Calculated properties

With HSE06-D3(BJ)//r2SCAN+rVV10, we obtain for the reaction SbH* → Sb* + H* (decomposition of an adsorbed fragment; the group's H moves to a surface Si atom that is two bonds from its site) bridging the two atoms of one dimer (Si and Si) on clean Si(001)-(2×1) apart from the reaction site (surface cell area 2.36 nm²) (remark: r2SCAN+rVV10 missed its lab check on barriers) an activation barrier of 0.54 eV and a barrier for the reverse reaction of 0.89 eV.
Calculations on the reaction C3H9OSi* + H* → C3H10OSi at a full inhibitor layer of (diethylamino)trimethylsilane (bound by SiMe3(NEt2) + H* → SiC3H9* + C4H11N; 0.7 per nm²) on methylated amorphous SiO2 (a model of SiOCH), with 2.8 Si-CH3 and 1.4 OH per nm² (1.45 nm² cell) with rev-vdW-DF2//r2SCAN+rVV10 (remark: r2SCAN+rVV10 missed its lab check on layers' densities and losses; from a constrained structure, not a true saddle; one patch of a glass that a learned potential made; the products lie above the transition state; the saddle may be that of another motion; the slab may have a lower form) yield an activation energy of 5.26 eV.